DFT results

| Compound | Case | Functional | Result |
|---|---|---|---|
| second intermediate in the aqueous cleavage of the Ta-O bond of TaO(OH)2-OTaO(OH)2 (a cluster model of Ta2O5) by H2O2 (keeping its O-O bond) | 3 further explicit waters, etchant at 1 mol/L, a path on which the metal first binds the new group; at this point: with the bond whole and a new group other than water on the metal | ωB97M-V/SMD//B3LYP-D4 | Wiberg bond order between the central Ta and the leaving O 0.91; IAO atomic charge at the Ta centre 2.01 e; IAO charge on the leaving O -0.80 e |
| fifth transition state in the aqueous cleavage of the Ta-O bond of TaO(OH)2-OTaO(OH)2 (a cluster model of Ta2O5) by two HF | 3 further explicit waters, etchant at 1 mol/L, its parts already together, a path on which the metal first binds the new group; at this point: 2 H transfers | ωB97M-V/SMD//B3LYP-D4 | Wiberg bond order between the central Ta and the leaving O 0.34; IAO atomic charge at the Ta centre 2.07 e; IAO charge on the leaving O -0.77 e |
| Ta2O5 model cluster TaO(OH)2-OTaO(OH)2 at the third transition state of its tantalum–oxygen bond cleavage by HF in aqueous medium | 3 further explicit waters, etchant at 1 mol/L, a path on which the metal first binds the new group; at this point: Ta-O breaks | ωB97M-V/SMD//B3LYP-D4 | Wiberg bond order between the central Ta and the leaving O 0.04; IAO atomic charge at the Ta centre 2.08 e; IAO charge on the leaving O -0.82 e |
| third transition state in the aqueous cleavage of the Ta-O bond of TaO(OH)2-OTaO(OH)2 (a cluster model of Ta2O5) by HO2⁻ (keeping its O-O bond) | 3 further explicit waters, etchant at 1 mol/L, a path on which the metal first binds the new group; at this point: Ta-O forms and 2 H transfers | ωB97M-V/SMD//B3LYP-D4 | Wiberg bond order between the central Ta and the leaving O 0.41; IAO atomic charge at the Ta centre 1.94 e; IAO charge on the leaving O -0.81 e; Wiberg bond index of the forming Ta–O bond 0.53 |
| the first transition state in the aqueous cleavage of the Ta-O bond of TaO(OH)2-OTaO(OH)2 (a cluster model of Ta2O5) by H2SO4 | 3 further explicit waters, etchant at 1 mol/L, its parts already together, a path on which the metal first binds the new group; at this point: Ta-O forms and H transfer | ωB97M-V/SMD//B3LYP-D4 | Wiberg bond order between the central Ta and the leaving O 0.94; IAO atomic charge at the Ta centre 2.04 e; IAO charge on the leaving O -0.79 e; Wiberg bond index of the forming Ta–O bond 0.05 |
| transition state in the aqueous cleavage of the Ta-O bond of TaO(OH)2-OTaO(OH)2 (a cluster model of Ta2O5) by water | 3 further explicit waters, in pure water, hydrolysis; at this point: Ta-O breaks | ωB97M-V/SMD//B3LYP-D4 | Wiberg bond order between the central Ta and the leaving O 0.04; IAO atomic charge at the Ta centre 1.95 e; IAO charge on the leaving O -0.83 e |
| first transition state in the aqueous cleavage of the Ta-O bond of TaO(OH)2-OTaO(OH)2 (a cluster model of Ta2O5) by HO2⁻ (keeping its O-O bond) | 3 further explicit waters, etchant at 1 mol/L, a path on which the metal first binds the new group; at this point: Ta-O forms | ωB97M-V/SMD//B3LYP-D4 | Wiberg bond order between the central Ta and the leaving O 0.52; IAO atomic charge at the Ta centre 1.94 e; IAO charge on the leaving O -0.81 e; Wiberg bond index of the forming Ta–O bond 0.05 |
| second transition state in the aqueous cleavage of the Ta-O bond of TaO(OH)2-OTaO(OH)2 (a cluster model of Ta2O5) by HO2⁻ (keeping its O-O bond) | 3 further explicit waters, etchant at 1 mol/L, a path on which the metal first binds the new group; at this point: H transfer | ωB97M-V/SMD//B3LYP-D4 | Wiberg bond order between the central Ta and the leaving O 0.40; IAO atomic charge at the Ta centre 1.89 e; IAO charge on the leaving O -0.82 e |